Cu substituting for Al at the coincidence interface of Al-terminated θ-CuAl2(001) with two sheets of graphene, most stable site, one antisite atom per 1.08 nm², matched at 3:20 surface cells, rotated by 15°, graphene strained by 3.5% and -0.4%
functional: r²SCAN+rVV10
remark: an idealized interface, with no sites tried inside the graphene
smallest Cu-Al interatomic spacing involving the antisite atom: 2.50 Å
nearest-neighbor Cu-Cu separation around the Cu antisite: 2.55 Å
atomic volume of the Cu antisite from Voronoi tessellation: 14.5 Å³